Calculated properties

monoclinic hafnium(IV) oxide, Si_Hf defect, charge +1, spin 1/2, about C1 symmetry, nucleus: O with 3 Hf at 2.04 to 2.14 Å, 2.71 Å from the atom with the most spin
functional: PBEsol on HSE06 geometries
isotropic ¹⁷O hyperfine coupling a: -4.61 MHz
axial ¹⁷O hyperfine coupling b (A∥ = a + 2b): -7.69 MHz
quadrupole coupling eQVzz/h of ¹⁷O: 0.44 MHz
net spin on the atom (in its Voronoi cell): 0.049 electrons

α-aluminum(III) oxide (#167), (Si_Al + V_Al) complex, charge +1, spin 3/2, about C3 symmetry, nucleus: O with 4 Al at 1.86 to 2.07 Å, 2.28 Å from the atom with the most spin, mean of 3 alike
functional: PBEsol on HSE06 geometries
remark: the ground state is unsure
isotropic ¹⁷O hyperfine coupling a: -8.24 MHz
axial ¹⁷O hyperfine coupling b (A∥ = a + 2b): -9.35 MHz
quadrupole coupling eQVzz/h of ¹⁷O: 3.46 MHz
net spin on the atom (in its Voronoi cell): 0.172 electrons

quartz (silicon(IV) oxide) (#154), Ir_Si defect, charge +2, spin 1/2, about C2 symmetry, nucleus: O with 2 Si at 1.59 to 1.64 Å, 3.36 Å from the atom with the most spin, mean of 2 alike
functional: PBEsol on HSE06 geometries
isotropic ¹⁷O hyperfine coupling a: -0.74 MHz
axial ¹⁷O hyperfine coupling b (A∥ = a + 2b): -1.87 MHz
quadrupole coupling eQVzz/h of ¹⁷O: -4.92 MHz
net spin on the atom (in its Voronoi cell): 0.010 electrons

hafnium(IV) silicate (HfSiO4) (#141), (N_O + V_O) complex, charge +2, spin 1/2, about Cs symmetry, nucleus: O with 1 Si at 1.63 Å and 2 Hf at 2.12 to 2.30 Å, 2.71 Å from the atom with the most spin, mean of 2 alike
functional: DD-PBE0 on HSE06 geometries
isotropic ¹⁷O hyperfine coupling a: -12.8 MHz
axial ¹⁷O hyperfine coupling b (A∥ = a + 2b): -5.17 MHz
net spin on the atom (in its Voronoi cell): 0.029 electrons

diamond cubic elemental silicon (#227), (V_Si + O_i) complex, charge +1, spin 1/2, about C2v symmetry, nucleus: O with 2 Si at 1.71 Å, part of the defect, 3.23 Å from the atom with the most spin
functional: r2SCAN on HSE06 geometries
remark: in a test radical the isotropic part was over 25% off the all-electron value
isotropic ¹⁷O hyperfine coupling a: -73.3 MHz
axial ¹⁷O hyperfine coupling b (A∥ = a + 2b): -1.46 MHz

anatase titanium(IV) oxide, (N_O + H_i) complex, charge +1, spin 1/2, about Cs symmetry, nucleus: O with 3 Ti at 1.92 to 2.05 Å, 2.55 Å from the atom with the most spin, mean of 2 alike
functional: HSE06 hybrid DFT
remark: this charge is never the stable one
isotropic ¹⁷O hyperfine coupling a: -14.6 MHz
axial ¹⁷O hyperfine coupling b (A∥ = a + 2b): -8.91 MHz
quadrupole coupling eQVzz/h of ¹⁷O: 2.05 MHz
field-gradient asymmetry η: 0.74
net spin on the atom (in its Voronoi cell): 0.052 electrons
net s spin on the atom (in its PAW sphere): 0.002 electrons

baddeleyite (zirconium(IV) oxide), Mg_Zr defect, charge -1, spin 1/2, about C1 symmetry, nucleus: O with 3 Zr at 2.03 to 2.18 Å, 2.87 Å from the atom with the most spin
functional: HSE06 hybrid DFT
remark: this charge is never the stable one
isotropic ¹⁷O hyperfine coupling a: -5.25 MHz
axial ¹⁷O hyperfine coupling b (A∥ = a + 2b): -5.43 MHz
quadrupole coupling eQVzz/h of ¹⁷O: -0.97 MHz
field-gradient asymmetry η: 0.51
net spin on the atom (in its Voronoi cell): 0.030 electrons
net s spin on the atom (in its PAW sphere): 0.001 electrons

β-gallium sesquioxide, O_i defect, charge +1, spin 1/2, about C1 symmetry, nucleus: O with 1 O at 1.31 Å and 1 Ga at 2.00 Å, part of the defect and with the most spin
functional: r2SCAN on HSE06 geometries
remark: in a test radical the isotropic part was over 25% off the all-electron value
isotropic ¹⁷O hyperfine coupling a: -69.5 MHz
axial ¹⁷O hyperfine coupling b (A∥ = a + 2b): -87.0 MHz